DFT results

LaCoGe in P4/nmm | LDA | DOS near EF (about ±0.2 eV) 0.602 states/eV per atom | spin polarization near EF 25.08 % | maximum site-projected spin moment 0.384 μB | magnetocrystalline anisotropy K per atom (K > 0 for an easy axis) -0.019 meV atom⁻¹ | uniaxial magnetocrystalline anisotropy constant Ku (positive for easy axis) -0.158 MJ/m³ | M_orb for the most magnetic atomic species 0.019 μB
tetragonal CuFr2Cl5 in P4/mmm, No. 123 | r2SCAN (remark: doubtful: the average over energy may be far from the value at the Fermi level itself, and can even change the other way) | DOS near EF (about ±0.2 eV) 0.364 states/eV per atom
trigonal Ge3S4Te2 in P-3m1, No. 164 | TPSS | DOS near EF (about ±0.2 eV) 0.511 states/eV per atom
Sb2Te3 in R-3m | HSE12s (remark: doubtful) | DOS near EF (about ±0.2 eV) 0.222 states/eV per atom
orthorhombic HNiS2 in Pmn21, No. 31, on the lattice of HRhS2 | LDA | DOS near EF (about ±0.2 eV) 0.372 states/eV per atom
tetragonal Hf3Ge2 in P4/mbm, No. 127, -1.2% biaxial strain in the (001) plane | r2SCAN | DOS near EF (about ±0.2 eV) 0.582 states/eV per atom | strain energy per atom 4.873 meV atom⁻¹ | mean in-plane stress σ∥ (positive = tensile) -3.565 GPa
tetragonal Pt3RuZr2Si4 in P-4m2, No. 115, at 10 GPa | PBEsol | DOS near EF (about ±0.2 eV) 0.329 states/eV per atom
cubic Cu3Ta in Fm-3m, No. 225 | r2SCAN+SOC | DOS near EF (about ±0.2 eV) 0.363 states/eV per atom | average vF 4.400 10⁵ m/s